Computed values

| Formula | Space group | Case | Method | Result |
|---|---|---|---|---|
| monoclinic Mo₂WRu₄Co | C2/m | at 2.5 GPa | r2SCAN | density of states within about 0.2 eV of the Fermi energy 0.816 states/eV per atom |
| orthorhombic VPdAu | Pmmm | -1% uniaxial strain along [001] | PBEsol | density of states within about 0.2 eV of the Fermi energy 0.755 states/eV per atom; energy relative to the unstrained structure 1.122 meV atom⁻¹; uniaxial normal stress (compression negative) -2.405 GPa |